Calculated properties

Q: What does rev-vdW-DF2//r2SCAN+rVV10 give for the reaction O-SiH3* + Me2NNH2 → O-SiH2(NHNMe2)* + H2 (co-reactant's ligand exchange; following O-H* + SiH3(NiPr2) → O-SiH3* + HNiPr2; the grafted Si is bonded to one O of the surface) on α-cristobalite SiO$_{2}$(101) with a single-silanol density of 4.9 nm⁻² (simulation cell of area 1.63 nm²) (remark: r2SCAN+rVV10 missed its lab check on barriers)?
A: The activation energy from the adsorbed state is 1.41 eV, the relative energy of the TS (separated reactants = 0) is 0.50 eV and the reverse barrier from the adsorbed products is 1.43 eV.